Task: estimate the r²SCAN result for Ti6Fe5Cu (Immm).
Answer: density of states at the Fermi energy 0.75 per eV per atom

Task: estimate the r2SCAN+rVV10 result for U$_{3}$CeK$_{3}$S$_{8}$ (R$\bar{3}$m).
Answer: density of states at the Fermi energy 0.32 per eV per atom

Task: estimate the r²SCAN result for Au$_{3}$Sc (Pmmn).
Answer: density of states at the Fermi energy 0.38 per eV per atom

Task: estimate the r²SCAN result for Ru$_{2}$Sc$_{5}$ (C2/c).
Answer: density of states at the Fermi energy 0.83 per eV per atom

Task: estimate the r2SCAN+rVV10 result for InAg$_{2}$Se$_{3}$ (Fdd2).
Answer: density of states at the Fermi energy 0.46 per eV per atom

Task: estimate the r²SCAN result for Mg6CuIn2 (P-62m).
Answer: density of states at the Fermi energy 0.38 per eV per atom

Q: What does r2SCAN+U give for ZrCr$_{2}$SbO$_{8}$ (Cmmm)?
A: The density of states at the Fermi energy is 0.30 per eV per atom.

Task: estimate the r²SCAN result for CaCu4Ge2 (R-3m).
Answer: density of states at the Fermi energy 0.27 per eV per atom

Task: estimate the r²SCAN result for ScY$_{2}$As$_{2}$ (P4/mbm).
Answer: density of states at the Fermi energy 0.70 per eV per atom

Q: What does r²SCAN give for Fe2RhPt (Pmmm)?
A: The density of states at the Fermi energy is 0.54 per eV per atom.

Q: What does r²SCAN give for ZrRuIrSn (I-4m2)?
A: The density of states at the Fermi energy is 0.25 per eV per atom.

Q: What does r²SCAN give for Mg5HfAu6 (Immm)?
A: The density of states at the Fermi energy is 0.34 per eV per atom.

Task: estimate the r²SCAN result for RuIr3Cu2B3 (Amm2).
Answer: density of states at the Fermi energy 0.43 per eV per atom

Task: estimate the r²SCAN result for Cu$_{9}$Sr$_{3}$Si$_{2}$ (Immm).
Answer: density of states at the Fermi energy 0.35 per eV per atom

Task: estimate the r2SCAN+U result for NaCu2CoF6 (P1).
Answer: density of states at the Fermi energy 0.27 per eV per atom

Q: What does r²SCAN give for ordered Zr$_{0.5}$Ti$_{2.5}$N$_{2}$ (C2/m)?
A: The density of states at the Fermi energy is 0.50 per eV per atom.

Task: estimate the r²SCAN result for RhBaAsF (P4/nmm).
Answer: density of states at the Fermi energy 0.32 per eV per atom

Q: What does r²SCAN give for AuAgCuPt (P4mm)?
A: The density of states at the Fermi energy is 0.32 per eV per atom.

Task: estimate the r2SCAN+rVV10 result for ScLa$_{2}$Te$_{2}$S$_{2}$ (I4/mmm).
Answer: density of states at the Fermi energy 0.56 per eV per atom

Q: What does r²SCAN give for Ti2MoFe (P4/mmm)?
A: The density of states at the Fermi energy is 1.06 per eV per atom.

Q: What does r²SCAN give for ordered Ba$_{0.5}$Sr$_{1.5}$Mg (P4mm)?
A: The density of states at the Fermi energy is 0.94 per eV per atom.

Task: estimate the r²SCAN result for InAgBa (Pnma).
Answer: density of states at the Fermi energy 0.31 per eV per atom

Q: What does r²SCAN give for Mn$_{12}$Ca$_{2}$P$_{7}$ (P$\bar{6}$)?
A: The density of states at the Fermi energy is 0.50 per eV per atom.

Q: What does r²SCAN give for Zn$_{2}$Cu$_{15}$La$_{2}$ (R$\bar{3}$m)?
A: The density of states at the Fermi energy is 0.53 per eV per atom.

Task: estimate the r²SCAN result for Mn3GeC (I4/mcm).
Answer: density of states at the Fermi energy 0.31 per eV per atom

Q: What does r2SCAN+U give for FePtO4 (I41md)?
A: The density of states at the Fermi energy is 0.22 per eV per atom.

Task: estimate the r²SCAN result for NiCaGe$_{2}$Si (I4mm).
Answer: density of states at the Fermi energy 0.32 per eV per atom

Task: estimate the r²SCAN result for CoFe (C2/m).
Answer: density of states at the Fermi energy 0.49 per eV per atom

Q: What does r²SCAN give for Ru$_{5}$VNb$_{6}$ (Cmmm)?
A: The density of states at the Fermi energy is 0.81 per eV per atom.

Q: What does r²SCAN give for CaLaIn6 (P4/mmm)?
A: The density of states at the Fermi energy is 0.54 per eV per atom.

Task: estimate the r2SCAN+U result for SnVO2 (C2/m).
Answer: density of states at the Fermi energy 0.12 per eV per atom

Task: estimate the r²SCAN result for Cu$_{5}$La$_{2}$Ge$_{3}$ (Ibam).
Answer: density of states at the Fermi energy 0.48 per eV per atom